Calculated properties

NiTa7 (Pm-3, no. 200) | SevenNet-0 (machine-learned potential) (remark: without LO-TO splitting) | highest-frequency Γ mode without LO–TO splitting: 191 cm⁻¹
Li3AuCa (I4mm, no. 107) | DFT-PBEsol (remark: without LO-TO splitting) | highest-frequency Γ mode without LO–TO splitting: 357 cm⁻¹
CH8N4O4Te (P-1) | HSE06+BSE | ground-state direct-exciton binding energy: 2.026 eV | spectral position of the lowest-energy bright exciton: 3.374 eV
P2S2Te (I4/mmm, no. 139) | r2SCAN-L | density of states within about 0.2 eV of the Fermi energy: 0.450 states/eV per atom
SnSc6Te10 (R-3m) | HSE06+D3 | theoretical direct band gap: 1.370 eV
1T-NbS2, ε_[0001] = -0.5%, uniaxial | r2SCAN+D3(BJ) | density of states within about 0.2 eV of the Fermi energy: 0.599 states/eV per atom | average Fermi velocity: 4.534 10⁵ m/s
SbGaO3 (Cm, no. 8) | DSH | theoretical band gap Eg: 4.52 eV
InAlZnS2Te2 (C2, no. 5) | DFT (LDA) (remark: doubtful) | electron band mass: 0.16 m_0